Simulation summary

According to r²SCAN, an O atom (bonded to 3 Ga at 1.83 to 2.05 Å) in amorphous Ga-Zn oxide (Ga:Zn = 5:1) (defect-free, quenched sample 3) (remark: such values missed their lab check; a learned potential made the glass) has a ¹⁷O quadrupolar coupling constant C_Q of 4.52 MHz and an EFG tensor asymmetry of 0.73.
At the harmonic transition-state theory on rev-vdW-DF2 level, the surface reaction Si3H8(a) → SiH3SiHSiH3(a) + H(a) on the Si termination of HfSi(210) (unit cell axes b < c < a) (remark: this method missed its lab check on barriers; an adsorbate has partly split; the barrier may be too low, as DFT didn't follow the whole path) shows a log10(k1/s⁻¹), forward step, T = 200 °C of 6.7, a log10(k1/s⁻¹), forward step, T = 300 °C of 8.0 and a log10(k1/s⁻¹), forward step, T = 400 °C of 8.9.
At the r²SCAN level, an O atom (bonded to 3 Ga; 3.80 Å from the defect) at an O vacancy (charge +2; the missing O was bonded to 1 Ga and 3 Zn; nearest metals Ga at 2.1 Å, Zn at 2.7 Å, Zn at 2.8 Å, Zn at 2.9 Å and Ga at 3.2 Å) in a-GaZnO (Ga:Zn = 1:1) (remark: such values missed their lab check; a learned potential made the glass; includes a lasting rearrangement of the glass) shows a ¹⁷O quadrupolar coupling constant C_Q of 5.52 MHz and an EFG tensor asymmetry of 0.11.
According to r²SCAN+rVV10, the band of the C-H stretch of CH3 bonded to N (the higher in wavenumber of 2 such; 2 modes per cell) at the reacting site before the step NMe2* → MeN=CH2* + H* (earlier: NMe2 is adsorbed alone) on pristine Mo(110) (1.1 nm² surface cell) (remark: not checked against measurements) has an IIR per cell (E ⊥ surface) of 64 km/mol.
According to HSE06-D3(BJ)//r²SCAN+rVV10 with a ωB97M-V cluster correction, the reaction Si-N-H* + BCl3 → Si-N-BCl2* + HCl (next cycle's ligand exchange; following N-H* + SiCl4 → N-SiCl3* + HCl and then N-SiCl3* + NH3 → N-SiCl2(NH2)* + HCl and then N-SiCl2(NH2)* + NH3 → N-SiCl(NH2)2* + HCl and then N-SiCl(NH2)2* + NH3 → N-Si(NH2)3* + HCl; the grafted Si is bonded to one NH of the surface) on β-Si3N4(0001) with 6.0 NH2 and 6.0 NH per nm² (1.50 nm² cell) (remark: not checked against measurements) has an E_ads before reaction (negative = bound) of -1.84 eV, an energy of the separated products relative to the separated reactants of -0.71 eV, an energy of reaction with all products still adsorbed, relative to the isolated reactants of -0.95 eV and an energy of desorption of the volatile reaction product of 0.24 eV.
According to DD-PBE0 on HSE06 geometries, vanadium (V, which isn't a vacancy) on In's site in bixbyite In2O3 (Ia-3) (charge 0, spin 1, on the In site with 6 O at a mean 2.19 Å, about C2 symmetry, nucleus: In with 6 O at 2.14 to 2.23 Å, 3.33 Å from the atom with the most spin, mean of 2 alike) (remark: rough, as it's sensitive to the k-mesh; the isotropic part lacks core polarization) has an isotropic hyperfine coupling constant a_iso for ¹¹⁵In of 61.6 MHz and an anisotropic ¹¹⁵In hyperfine interaction constant b (A∥ = a + 2b) of 1.22 MHz.
At the r²SCAN level, F migration by the interstitial mechanism in MoP (P-6m2) (remark: not checked against measurements) shows an Em (3D diffusion, without ZPE) of 2.64 eV and an activation barrier for 3D migration including zero-point vibrational energy of 2.61 eV.
At the PBEsol level, the band of the O-H stretch of OH bonded to Ga (one mode per cell) at the reacting site before the step O-HfCl3* + H2O → O-HfCl2(OH)* + HCl (earlier: HfCl4 binds at O-H and loses Cl as HCl) on amorphous InGaZnO4 with 6.9 OH/nm² (1.2 nm² surface cell) (remark: one small patch, and a learned potential made the glass; other bonds also changed, which the equation doesn't show) shows an avg. bond length (stretching bonds) of 0.973 Å.
According to r²SCAN on r²SCAN+rVV10 geometries, an N atom (bonded to 2 C and Ge; N-C 1.47 to 1.48 Å, N-Ge 1.89 Å) of intact adsorbed Ge(NMe2)4 on bare Cu(111) (coverage 1.14 per nm²) has a ground-state Bader charge of N of -1.22 e.
At the r²SCAN level, Ge on Sb's site at the Sb core of the 90° Shockley partial in GaSb (F-43m) (Burgers vector 1/6⟨112⟩, line along ⟨110⟩, glide plane (111), core structure: glide set, with the double-period reconstruction, one defect per 17.3 Å of line) (remark: this method missed its lab check in Si; includes the potential of a charged line, which depends on the cell) shows a defect–dislocation binding energy for q = -1, positive for attraction of 0.41 eV.
According to r²SCAN+rVV10, 12.5 cat.% Al-doped ZrO2 in the m-phase (P21/c) with 3.12% of its O sites vacant for charge balance and the dopants progressively filling adjoining cation layers perpendicular to the b direction of the ferroelectric cell (σ = 0, Zr28Al4O62 supercell) (remark: not checked against measurements; the polar phase is strongly distorted; the monoclinic phase is strongly distorted) has a total energy difference with respect to the polar Pca2_1 polymorph of -31.5 meV per formula unit.
According to ωB97M-V/SMD//B3LYP-D4, the second transition state in the aqueous cleavage of the Si-C bond of SiF3-CH2OH (a cluster model of a low-k film, as made or after a plasma) by water (3 further explicit waters, in pure water, associative path; at this point: Si-O forms, Si-C breaks and H transfer) has a Si-C WBO (bond to leaving group) of 0.41, an IAO partial charge of the central Si of 1.96 e and an IAO partial charge of the leaving carbon atom of -0.42 e.
At the ωB97X-D3(BJ) level, the gas-phase abstraction Al(C2H5)3 + Cl → Al(CH3CH)(C2H5)2 + HCl shows a d(C-H) for the reacting bond of reactant 1 of 1.11 Å, a Mayer bond order of the reacting C-H bond in the first reactant of 0.90, a net charge on the Al atom in reactant 1 by Hirshfeld partitioning of 0.57 e and a partial charge on the reacting carbon atom of the first reactant (Hirshfeld) of -0.26 e.
At the HSE06-D3//r²SCAN+rVV10 level, Ti(NMe2)4 adsorbed on Si0.5Ge0.5(100), with OH on each dimer's Si and H on its Ge, on alternate sides of the row (associative (non-dissociative) adsorption at 0.82 nm⁻²) (remark: not checked against measurements; one random arrangement of the alloy) shows an E_ads (negative for stable adsorption) of -1.05 eV.
According to LAK on r²SCAN geometries, an In atom (bonded to 6 O; 3.64 Å from the defect) at interstitial H (charge +1; as a hydroxyl; nearest metals Zn at 2.4 Å, Zn at 2.5 Å, Zn at 2.6 Å, Zn at 2.7 Å and In at 2.7 Å) in amorphous In-Zn oxide (In:Zn = 1:2) (remark: such values missed their lab check, which had only other elements; a learned potential made the glass) has a ¹¹⁵In quadrupolar coupling constant C_Q of 95 MHz.
At the HSE06 on r²SCAN geometries level, an O atom (bonded to 3 In and 1 Zn; 2.56 Å from the defect) at an O vacancy holding one H (charge +1; as H on metal; the missing O was bonded to 1 In, 1 Ga and 2 Zn; nearest metals Ga at 1.9 Å, Zn at 2.3 Å, In at 2.5 Å, Zn at 2.6 Å and Ga at 3.2 Å) in a-InGaZnO (In:Ga:Zn = 3:2:1) (remark: such values missed their lab check; a learned potential made the glass; includes a lasting rearrangement of the glass) shows a ¹⁷O quadrupolar coupling constant C_Q of -3.16 MHz.
According to PBEsol on HSE06 geometries, a Si dangling bond (backed by two Si and one O) (charge +1; 0.1 Å into the Si from the interface; nearest its centre are Si at 0.0 Å, O at 1.7 Å and O at 1.8 Å) in a stack of Al2O3 on Si(001) (remark: atoms' shifts narrowly missed their lab check; one small model of the interface) has an initial-state O 1s binding energy shift due to the defect, for a single atom 3.3 Å from the defect centre of 0.07 eV, an initial-state Si 2p binding energy shift due to the defect, for a single atom 3.3 Å from the defect centre of 0.61 eV, an initial-state O 1s binding energy shift due to the defect, for a single atom 3.5 Å from the defect centre of 0.54 eV, an initial-state Al 2p binding energy shift due to the defect, for a single atom 3.6 Å from the defect centre of 1.65 eV, a defect-induced O 1s BE shift without final-state effects (one atom 3.8 Å from the defect center, lower signed value of the 2 site types there) of 0.19 eV and a defect-induced chemical shift of the oxygen 1s binding energy (initial state, one atom, higher-valued of 2 environments at 3.8 Å from the defect centre) of 0.36 eV.
According to RPBE//r²SCAN+rVV10, the reaction Ba* + F* + H(Me2amd)(g) → Ba(Me2amd)* + HF(g) (Me2amd = N,N'-dimethylacetamidinate) at a top Ba atom (originally bonded to 7 F) on BaF2(111) (1.48 nm² cell) (remark: not checked against measurements) has a ΔE_uptake of the ligand of 2.02 eV.
According to r²SCAN, TiSi2 (Fddd, no. 70) (C54 structure with b < a < c, compressed along [100] under uniaxial stress) (remark: past the first instability in r2SCAN) has a transverse strain ε_[010] under an applied compressive strain of 12% of 0.9 %, a transverse strain ε_[010] under an applied compressive strain of 14% of 1.3 %, a transverse strain ε_[010] under an applied compressive strain of 14.8% of 1.6 % and a transverse strain ε_[010] under an applied compressive strain of 15% of 1.6 %.
According to r²SCAN+rVV10, a neutral N atom on Si's site in H-terminated Si(001)-(2×1) under −1.5% biaxial strain (2.29 nm² supercell) (remark: this method missed its lab check) has a segregation energy from the ninth atomic layer to the top atomic layer, with that site's H released to the gas as ½ H2, negative if favourable of -1.40 eV.
According to HSE06, the (O_i + H_i) complex in monoclinic Ga2O3 (overall spin moment 1 μB when the defect charge is 0, 0 μB when it is -1, metastable arrangement when it is 0) (remark: one charge is never the lowest (negative U); such energies were too low in their lab check) has an Eem^vert (e⁻ capture, initial q = 0) of 0.07 eV and an optical ionization energy (vertical) for electron detrapping from charge -1 of 3.88 eV.
According to PBE0-D3(BJ)//ωB97X-D3(BJ), the protonolysis reaction Ga(CH3O)2F(g) + CH3OH(g) → Ga(CH3O)3(g) + HF(g) has a reaction enthalpy ΔHr (298 K) of 29.1 kJ/mol.
According to PBEsol, the band of the O-H stretch of weakly hydrogen-bonded OH bonded to Si (the lower in wavenumber of 2 such; one mode per cell) at the reacting site before the step In-O-H* + HfCl4 → In-O-HfCl3* + HCl (earlier: InMe3 binds at O-H and loses Me as CH4, then H2O replaces the grafted group's Me with OH, releasing CH4 (twice)) on (101)-oriented alpha-cristobalite SiO2 with 4.9 Q3 Si-OH surface sites per nm² (1.6 nm² surface cell) has an avg. bond length (stretching bonds) of 0.985 Å.
At the DD-PBE0 level, interstitial O in amorphous In-Zn oxide (In:Zn = 5:1) (at a site where it rests at charge 0 as a peroxide ion, with O bonded to In at 2.19 Å, In at 2.20 Å, In at 2.64 Å, and O bonded to In at 2.13 Å, In at 2.29 Å, Fermi level at the conduction band minimum, against ½O2) (remark: a learned potential made the glass; not checked against measurements, and a related check on crystals missed; a single hole may be bound too weakly; one site in one model; a lower form of another sort isn't counted) shows an E_form, charge state -1 of 0.33 eV.